KBaUCl6 (P-31c) by r²SCAN+U => VBM-referenced center of mass of the occupied U 5f partial DOS -0.07 eV, Cl 3p orbital occupancy per atom 5.6, VBM-referenced center of mass of the occupied Cl 3p partial DOS -4.02 eV